the reaction RuH(PF2)2(PF3)2* → RuH(PF2)2(PF3)* + PF3* on Ru(0001)
functional: harmonic transition-state theory on rev-vdW-DF2
remark: this method missed its lab check on barriers; the barrier may be far too high, as the path may not begin at the reactant's lowest pose; the path may not begin at the reactant's pose
log10 of the reverse rate constant in s⁻¹ at 300 °C, per site at unit coverages: 3.8

bond-breaking step MoO2F* → MoO2* + F* on silicon-precovered molybdenum (110), 16.9 Si nm⁻², simulation cell of 1.12 nm² in the surface plane
functional: harmonic transition-state theory on r²SCAN+rVV10//rev-vdW-DF2
remark: the same calculation in rev-vdW-DF2 missed its lab check on clean surfaces' barriers; the barrier may be too high, as the path starts above the reactants' lowest state
log10 of the reverse rate constant in s⁻¹ at 300 °C, per site at unit coverages: -0.4